{"compound": "amorphous InGaZnO4", "system": "nearest metal to an H on metal at an O vacancy holding one H (charge +1)", "method": "LAK ΔSCF on r²SCAN geometries", "remark": "not checked against measurements; a learned potential made the glass; some sites aren't minima in HSE06; some sites include a lasting rearrangement of the glass", "site-to-site variation (1σ) in the In 3d core-level shift across the 9 sites where the atom in question is In [eV]": 0.24, "site-to-site variation (1σ) in the Zn 2p core-level shift across the 17 sites where the atom in question is Zn [eV]": 0.35}
{"compound": "amorphous In-Ga-Zn-O (In:Ga:Zn = 3:1:1)", "system": "metal atom (of those within 4 Å) whose 1s level changes most at interstitial H (charge +1)", "method": "LAK ΔSCF on r²SCAN geometries", "remark": "not checked against measurements; a learned potential made the glass; some sites include a lasting rearrangement of the glass", "site-to-site variation (1σ) in the In 3d core-level shift across the 11 sites where the atom in question is In [eV]": 0.16}
{"compound": "amorphous ternary oxide containing indium and zinc in a mole ratio of 5 to 1", "system": "nearest metal to an H on metal at an O vacancy holding one H (charge +1)", "method": "LAK ΔSCF on r²SCAN geometries", "remark": "not checked against measurements; a learned potential made the glass", "site-to-site variation (1σ) in the In 3d core-level shift across the 4 sites where the atom in question is In [eV]": 0.34}
{"compound": "amorphous In2O3", "system": "nearest metal to an H on metal at interstitial H (charge -1)", "method": "LAK ΔSCF on r²SCAN geometries", "remark": "not checked against measurements; a learned potential made the glass; some sites include a lasting rearrangement of the glass; most sites probably have a lower form", "site-to-site variation (1σ) in the In 3d core-level shift across the 16 sites where the atom in question is In [eV]": 0.20}